Computed values

pristine W(110), reaction HfCp(OMe)3 → HfC8H12O3* + H* + H* (in which further bonds part too; HfCp(OMe)3 = (cyclopentadienyl)trimethoxohafnium), at a gas pressure of 10 Pa, in a 1.13 nm² simulation cell / transition-state theory on r²SCAN+rVV10 (remark: this method missed its lab check on sticking probabilities; other bonds change too; with estimated vibrations) / log10(k_−1/s⁻¹) for the reverse step at 250 °C -14.6
pristine Ru(0001), reaction AlMe3 → C3H8Al* + H* (by C-H scission; AlMe3 = trimethylaluminium), at a gas pressure of 10 Pa, in a 1.01 nm² simulation cell / transition-state theory on optB88-vdW//r²SCAN+rVV10 (remark: r2SCAN+rVV10 missed its lab check on sticking probabilities; a lower path may exist; other bonds change too; with estimated vibrations) / log10(k_−1/s⁻¹) for the reverse step at 250 °C 0.6
clean TiN(100) surface, reaction Ru(EtCp)2 → C14H17Ru* + H* (by C-H scission, on the surface's metal atoms; Ru(EtCp)2 = bis(ethylcyclopentadienyl)ruthenium) at a full inhibitor layer of butylamine (bound by BuNH2 → C4H10N* + ½ H2; 5.6 per nm²), at a gas pressure of 10 Pa, in a 1.78 nm² simulation cell / transition-state theory on rev-vdW-DF2//r²SCAN+rVV10 (remark: not checked against measurements; a higher saddle may lie on the way; from a constrained structure, not a true saddle; other bonds change too; with estimated vibrations) / log10(k_−1/s⁻¹) for the reverse step at 250 °C 9.6 / log10 of the fraction of impinging molecules that react at 250 °C -28.5
amorphous Al2O3 surface bearing 7.2 OH groups per nm², reaction O-H* + PCl3 → O-PCl2* + HCl, at a gas pressure of 10 Pa, in a 1.11 nm² simulation cell / transition-state theory on rev-vdW-DF2//r²SCAN+rVV10 (remark: this method missed its lab check on sticking probabilities; a lower path may exist; one patch of a glass that a learned potential made; other bonds change too; the slab has a lower form) / log10(k_−1/s⁻¹) for the reverse step at 250 °C -4.6 / log10 of the fraction of impinging molecules that react at 250 °C -7.3